Computed values

Task: estimate the r²SCAN-D4//ωB97X-D3(BJ) result for the gas-phase ligand exchange Cu(Me-amd) + AlH3 → CuH + AlH2(Me-amd) (Me-amd: N,N'-dimethylacetamidinate) (remark: not checked against measurements).
Answer: enthalpy of the singlet transition state for step 2 of 2 relative to the separated reactants at 298 K -262.5 kJ mol⁻¹